First-principles data

Within RPA@r²SCAN, Cd2GeS4 (I-42m) is found to have a formation enthalpy of -0.71 eV/atom. AuSnZr6 (Pm-3) was studied in r²SCAN+D3(BJ)+SOC, where its formation enthalpy equals -0.45 eV/atom. Within OFR2, PtSi2V2 (P4/mbm) (remark: doubtful: it includes the strain energy of another functional's geometry) is found to have a formation enthalpy of -0.51 eV/atom. Within HSE, Br4Cl3IPb4 (Cm) (remark: doubtful: it includes the strain energy of another functional's geometry) is found to have a formation enthalpy of -1.06 eV/atom. As2InP2Sb3 (Cm) was studied in r²SCAN (remark: doubtful: it relaxed to a cell whose proportions differ from the given one's by over 8%), where its formation enthalpy equals 0.07 eV/atom. Within rMS-RPBEl, PtAs (P-3m1) is found to have a formation enthalpy of -0.39 eV/atom. Within GGA-PBEsol, Fr2I6KY (Fm-3m) is found to have a formation enthalpy of -1.64 eV/atom. Within optB86b-vdW, CoNi3Si8 (Cmmm) is found to have a formation enthalpy of -0.39 eV/atom. Within LDA, AuCs5OSSe (P4mm) is found to have a formation enthalpy of -1.18 eV/atom. Within MS1, F6FeIn (P-1) (remark: doubtful: it includes the strain energy of another functional's geometry) is found to have a formation enthalpy of -2.38 eV/atom. Within vdW-DF2, BaMgSr (Imma) is found to have a formation enthalpy of -0.07 eV/atom. K2PbSe2O8 (R-3m) was studied in r²SCAN+rVV10, where its formation enthalpy equals -1.39 eV/atom.